Computed values

With MACE-MPA-0 (machine-learned potential), we obtain for TiMoCo6 in #187 an isotropic shear modulus μ (Hill approximation) of 90.22 GPa, a Hill Young's modulus EH of 234.8 GPa, an elastic tensor component C11 of 342.2 GPa, an elastic tensor component C12 of 139.6 GPa, an elastic tensor component C13 of 115.1 GPa and an elastic tensor component C33 of 348.7 GPa. Calculations on SnSi4Ge5 in #8 with PET-OMat-S (machine-learned potential) yield an isotropic shear modulus μ (Hill approximation) of 44.46 GPa, a Hill Young's modulus EH of 108.5 GPa, a Poisson's ratio (Hill) of 0.220, a Vickers hardness (empirical model) of 6.714 GPa, a longitudinal wave velocity of the polycrystalline aggregate of 5.405 km s⁻¹ and a vt (polycrystal) of 3.240 km s⁻¹. Calculations on ZrVSi2 in Pmmm with PET-OMAD-S (machine-learned potential) yield an isotropic shear modulus μ (Hill approximation) of 58.69 GPa, a Hill Young's modulus EH of 154.6 GPa, a Poisson's ratio (Hill) of 0.317, a longitudinal wave velocity of the polycrystalline aggregate of 6.326 km s⁻¹, a vt (polycrystal) of 3.274 km s⁻¹ and an elastic-constant Debye temperature TD of 442.1 K. Calculations on AlGa3As2Sb2 in P1 (P1 order with 46% unlike pairs) with PET-OMat-S (machine-learned potential) yield an isotropic shear modulus μ (Hill approximation) of 32.11 GPa, a Hill Young's modulus EH of 79.95 GPa, a maximum phonon frequency at Γ (simulation cell) of 338.1 cm-1, a ΔE vs. Cm order of -9.395 meV per atom, a Poisson's ratio (Hill) of 0.245 and a Vickers hardness (empirical model) of 4.848 GPa. With PET-OMAD-S (machine-learned potential), we obtain for InGaSeTe in P4/mmm an isotropic shear modulus μ (Hill approximation) of 21.93 GPa, a Hill Young's modulus EH of 57.63 GPa, an elastic tensor component C11 of 72.13 GPa, an elastic tensor component C12 of 39.11 GPa, an elastic tensor component C13 of 31.46 GPa and an elastic tensor component C33 of 125.0 GPa. Calculations on hexagonal-diamond Ge in P63/mmc with AM05 (remark: doubtful) yield an isotropic shear modulus μ (Hill approximation) of 46.56 GPa, a Hill Young's modulus EH of 112.9 GPa, an elastic tensor component C11 of 137.4 GPa, an elastic tensor component C12 of 36.47 GPa, an elastic tensor component C13 of 23.33 GPa and an elastic tensor component C33 of 148.2 GPa. Measurements on Ge (Fd-3m) find a shear modulus of 54.8 GPa. Measurements on Ge (diamond, Fd-3m) find a Young's modulus of 137.1 GPa (single crystal, in the (111) plane). Calculations on PbBi6Se10 in R-3m with PET-OMat-S+D3(BJ) (machine-learned potential) yield an isotropic shear modulus μ (Hill approximation) of 20.02 GPa, a Hill Young's modulus EH of 51.39 GPa, an elastic tensor component C11 of 77.06 GPa, an elastic tensor component C12 of 24.44 GPa, an elastic tensor component C13 of 27.50 GPa and an elastic tensor component C33 of 49.51 GPa. With MACE-MPA-0 (machine-learned potential), we obtain for Ti4VCN4 in R3m an isotropic shear modulus μ (Hill approximation) of 157.7 GPa, a Hill Young's modulus EH of 390.6 GPa, an elastic tensor component C11 of 441.7 GPa, an elastic tensor component C12 of 131.4 GPa, an elastic tensor component C13 of 163.7 GPa and an elastic tensor component C33 of 442.6 GPa.